Computed values

Formula & Symmetry & Method & Surface energy [J/m²] \\
\hline
(017)-oriented InSn3Sb surface & Imma & r²SCAN+rVV10 & 0.7 \\